Simulation summary

With PBEsol on HSE06 geometries, we obtain for the (V_N–B_Si) defect complex in beta-silicon nitride (#176) (charge -1, spin 1/2, on the N site with 3 Si at a mean 1.73 Å, about Cs symmetry, nucleus: N with 3 Si at 1.73 to 1.74 Å, 4.3 Å from the atom with the most spin, mean of 2 alike) (remark: this charge is never the stable one) an a_iso(¹⁴N) of 5.04 MHz, a ¹⁴N anisotropic hyperfine constant b (A∥ = a + 2b) of 0.18 MHz, a ¹⁴N NQCC of -2.18 MHz and a ∫(ρ↑ − ρ↓) dV over the atom's Voronoi cell of 0.007 electrons.